Computed values

* GaAlSbP (No. 6): SevenNet-0 (machine-learned potential) isotropic aggregate V_P 4.619 km/s, transverse sound velocity v_t of the polycrystalline aggregate 2.285 km/s, Debye characteristic temperature from elastic data 261.9 K
* SrPtH₄ (No. 71), v(H)⁰ defect, 36 atoms per supercell: AM05 maximum spin magnetic moment on a single atom 0.339 μ_B
* V, slab cut parallel to the (111) plane, ca. 8 Å thick, outermost vanadium exchanged for tungsten: LDA density of states within about 0.2 eV of the Fermi energy 1.080 states/eV per atom
* (110)-oriented TiVRuSn surface (No. 216), 11.1 Å thick film: r²SCAN average nearest-neighbor distance 2.635 Å, film thickness (nucleus to nucleus) 9.427 Å, shortest nearest-neighbor distance 2.477 Å